Simulation summary

1. AlGa5P6 [Cm], +1% biaxial strain in the (100) plane: AM05 calculated smallest direct gap 1.565 eV
2. 21R-SiC [R3m], +4.5% uniaxial strain along [0001]: PBEsol mean transverse strain -0.337 %
3. Ga3N2Sb [No. 156]: MACE-MPA-0 (machine-learned potential) formation energy -0.19 eV/atom
4. c-HfO2: GW (G₀W₀@PBE) calculated band gap 5.06 eV; vs expt.: HfO2 (phase not stated): band gap 5.8 eV (approximate value)